* 3C-silicon carbide, nitrogen at an interstitial site (N_i), 3C polytype, charge +2, spin 1/2, about C2v symmetry, nucleus: N with 1 C at 1.26 Å and 2 Si at 1.85 Å, part of the defect and with the most spin: r2SCAN on HSE06 geometries (remark: in a test radical the isotropic part was over 25% off the all-electron value) isotropic ¹⁴N hfcc 32.0 MHz, dipolar hyperfine coupling T of ¹⁴N (A∥ = A_iso + 2T) 27.1 MHz